DFT results

We ran B2GP-PLYP-D3(BJ)//ωB97X-D3(BJ) on the gas-phase dissociative ionization e⁻ + InH2(OEt) → InH2⁺ + OEt + 2 e⁻ (remark: not checked against measurements; a structure keeps a stray imaginary mode) and found that its thermochemical threshold at 0 K is 10.03 eV. When electron-impact cracking of AsH2Br gas to AsH2⁺ + Br + 2e⁻ is calculated with ωB97M-V//ωB97X-D3(BJ) (remark: not checked against measurements), the thermochemical threshold at 0 K is 11.83 eV.